Relaxed structures from a DFT study of the gas-phase ligand exchange MoH3Cl + SiH4 → MoH4 + SiH3Cl

They can include metastable forms and fragments. Learned potentials proposed many of the starting structures.

The reactants' complex (1 Cl, 7 H, 1 Mo and 1 Si atoms, triplet), relaxed in ωB97X-D3(BJ):
10
pbc="F F F"
Mo -0.501 0.105 -1.182
Cl -0.56 0.548 -3.404
H -0.169 1.535 -0.353
H -2.043 -0.403 -0.773
H 0.571 -1.169 -0.913
Si 0.602 -0.095 1.278
H 1.81 0.381 0.565
H 0.851 -1.429 1.872
H -0.78 -0.335 0.57
H 0.22 0.864 2.34
